Simulation summary

* sapphire (alumina), chlorine–fluorine complex (Cl_O–F_O), in its lowest form at each charge: DFT-HSE06 (remark: the pair may not be bound; not checked against measurements) ΔV_rel (q = +2, E_F = E_V) 15.6 Å3, relaxation volume for q = +2, E_F at the CBM 32.0 Å3, strain derivative of the defect formation energy, dE_f/dε, for biaxial tension in the (001) plane, q = +2, E_F at the VBM -134 meV/%, dE_f/dε for uniaxial stress ∥ [100] (ε > 0 in tension, q = +2, E_F = E_VBM, min. over orientations) -91 meV/%, max ∂E_form/∂ε for [100] uniaxial stress, tension positive, maximum taken over orientations, charge state q = +2, ε_F = VBM -24 meV/%
* 4H-silicon carbide, silicon–titanium complex (Si_C–Ti_Si), in its lowest form at each charge: DFT-r2SCAN (remark: not checked against measurements) ΔV_rel (q = +1, E_F = E_V) 18.3 Å3, relaxation volume for q = +1, E_F at the CBM 18.7 Å3, strain derivative of the defect formation energy, dE_f/dε, for biaxial tension in the (001) plane, q = +1, E_F at the VBM -721 meV/%, formation energy change per unit tensile strain under [100] uniaxial stress, q = +1, E_F at the valence band maximum -288 meV/%
* diamond cubic Si (Fd-3m), Se on Si's site next to Sn on Si's site, in its lowest form at each charge: DD-r2SCAN ΔV_rel (q = +2, E_F = E_V) 16.8 Å3, relaxation volume for q = +2, E_F at the CBM 11.4 Å3, strain derivative of the defect formation energy, dE_f/dε, for biaxial tension in the (001) plane, q = +2, E_F at the VBM -132 meV/%, dE_f/dε for uniaxial stress ∥ [110] (ε > 0 in tension, q = +2, E_F = E_VBM, min. over orientations) -65 meV/%, max ∂E_form/∂ε for [110] uniaxial stress, tension positive, maximum taken over orientations, charge state q = +2, ε_F = VBM -58 meV/%
* bixbyite indium oxide (#206), magnesium–tin complex (Mg_In–Sn_In), in its lowest form at each charge: DFT-r2SCAN (remark: not checked against measurements) ΔV_rel (q = +1, E_F = E_V) -6.6 Å3, relaxation volume for q = +1, E_F at the CBM -1.2 Å3
* monoclinic hafnium oxide (#14), lutetium–tungsten complex (Lu_Hf–W_Hf), in its lowest form at each charge: DFT-r2SCAN (remark: not checked against measurements) ΔV_rel (q = -1, E_F = E_V) 3.3 Å3, relaxation volume for q = -1, E_F at the CBM 2.4 Å3
* wurtzite GaN (P63mc), Sc on Ga's site next to interstitial N, in its lowest form at each charge: DFT-HSE06 (remark: not checked against measurements) relaxation volume in charge state 0 15.8 Å3, dE_f/dε for biaxial strain in the (001) plane, tension positive, q = 0 -382 meV/%, dE_f/dε for uniaxial stress ∥ [100] (ε > 0 in tension, q = 0, min. over orientations) -165 meV/%, dE_f/dε for uniaxial stress ∥ [100] (ε > 0 in tension, q = 0, max. over orientations) -62 meV/%
* zinc-blende gallium arsenide (#216), interstitial chromium (Cr_i), in the lowest form on its migration path: DFT-PBEsol (remark: the same calculation in r2SCAN missed its lab check) ΔV_rel (q = +1, E_F = E_V) 12.0 Å3, relaxation volume for q = +1, E_F at the CBM 29.1 Å3
* monoclinic zirconia, carbon–yttrium complex (C_O–Y_Zr), in its lowest form at each charge: DD-r2SCAN (remark: not checked against measurements) relaxation volume in charge state 0 10.1 Å3
* wurtzite aluminum nitride, germanium–zirconium complex (Ge_Al–Zr_Al), in its lowest form at each charge: DFT-r2SCAN (remark: the pair may not be bound; not checked against measurements) ΔV_rel (q = +2, E_F = E_V) 9.9 Å3, relaxation volume for q = +2, E_F at the CBM 23.4 Å3, strain derivative of the defect formation energy, dE_f/dε, for biaxial tension in the (001) plane, q = +2, E_F at the VBM -48 meV/%, dE_f/dε for uniaxial stress ∥ [100] (ε > 0 in tension, q = +2, E_F = E_VBM, min. over orientations) -28 meV/%, max ∂E_form/∂ε for [100] uniaxial stress, tension positive, maximum taken over orientations, charge state q = +2, ε_F = VBM -11 meV/%
* rutile germanium dioxide (#136), substitutional osmium on the germanium site (Os_Ge), in its lowest form at each charge: DFT-r2SCAN (remark: not checked against measurements) relaxation volume in charge state 0 5.4 Å3
* beta-Ga2O3 (C2/m), Zr on Ga's site next to interstitial H, in its lowest form at each charge: DD-r2SCAN (remark: not checked against measurements) relaxation volume in charge state 0 12.4 Å3, dE_f/dε for biaxial strain in the (001) plane, tension positive, q = 0 -262 meV/%, dE_f/dε (uniaxial stress ∥ [100], tensile ε > 0, q = 0) -75 meV/%